DFT results

PBEsol predicts that LiSrBi [P6₃/mmc, hexagonal] has an extinction coefficient k at 193 nm of 1.745.
PBEsol gives Li₂HgTe₂ [I4/mmm, tetragonal] an extinction coefficient k at 193 nm of 2.028.
PBEsol gives SrAg₂Se₂ [I4/mmm, tetragonal] an extinction coefficient k at 193 nm of 1.972.
PBEsol gives 2H delafossite YCuO₂ (remark: doubtful: two programs disagree under PBEsol) an extinction coefficient k at 193 nm of 0.736.
PBEsol predicts that KNaLi₂Se₂ [P4mm, tetragonal] has an extinction coefficient k at 193 nm of 1.966.
AK13 gives K₂Na₂SSe [P4mm, tetragonal] an extinction coefficient k at 193 nm of 0.107, a long-wavelength index of refraction (isotropic average) of 1.661 and a birefringence Δn (ne − no) of -0.001.
PBEsol predicts that LiCa2NS [P4/mmm] has an extinction coefficient k at 193 nm of 1.602.
PBEsol predicts that LiSr₂NSe [P4/mmm, tetragonal] has an extinction coefficient k at 193 nm of 1.576.
PBEsol predicts that Ba₂AuAlO₄ [P4/mmm, tetragonal] has an extinction coefficient k at 193 nm of 0.838.